Formula & Space group & Method & Result \\
\hline
calcium ferrite-type CaAl$_{2}$O$_{4}$ & Pnma, No. 62 & DFT (r2SCAN) & elastic constant (C44) 140 GPa; elastic constant (C55) 140 GPa; elastic constant (C66) 121 GPa \\
Al$_{5}$PdIrSr & Imm2, No. 44 & DFT (r2SCAN) & absorption of a small sphere in water (400 to 700 nm) 23 μm²/μm³; absorption of a small sphere in water (700 to 1350 nm) 4.7 μm²/μm³ \\
C$_{8}$H$_{4}$N$_{2}$ & P2$_{1}$/c, No. 14 & r²SCAN with spin–orbit coupling & valence spin splitting 0.00 meV; valence spin splitting coefficient α 0.00 eV Å; conduction spin splitting 0.00 meV; conduction spin splitting coefficient α 0.00 eV Å \\
CdTlKCl$_{6}$ & P312, No. 149 & r²SCAN+rVV10 & volume 29.1 Å³/atom \\
AcTlSe$_{2}$ & R$\bar{3}$m, No. 166 & r²SCAN with spin–orbit coupling & valence spin splitting 0.00 meV; valence spin splitting coefficient α 0.00 eV Å; conduction spin splitting 0.00 meV; conduction spin splitting coefficient α 0.00 eV Å \\
In3AsP2 & Cc & r²SCAN+rVV10 & gap slope with pressure 85.3 meV/GPa; calculated gap slope with log volume -5.73 eV; calculated least direct gap slope with log volume -5.73 eV; hydrostatic bulk modulus 67.1 GPa \\
Na2GaPuBr6 & R3 & r²SCAN+U & site moments (Pu) 4.81 μB \\
Be$_{4}$H$_{7}$Br & Pmn2$_{1}$, No. 31 & DFT (r2SCAN) & electron mass (along a) 0.42 m_e; electron mass (along b) 0.75 m_e; electron mass (along c) 0.99 m_e \\